Computed values

According to GGA-PBEsol, CrHfN2 (I41/amd) has a formation energy per atom of -1.3 eV atom⁻¹. According to TASK, Ba2AlGaSn2H2 (P3m1) (2 + 2 superlattice) has a CBM effective mass of 0.08 m_e. At the PET-MAD-S 1.6 (machine-learned potential) level, AgCu$_6$In (P$\bar{6}$m2) shows a formation energy per atom of 0.1 eV atom⁻¹. At the DFT-LDA level, Mo4Co2CuNi (Pmm2) (1 + 1 superlattice) (remark: doubtful: it includes the strain energy of another functional's geometry) shows a formation energy per atom of 0.0 eV atom⁻¹.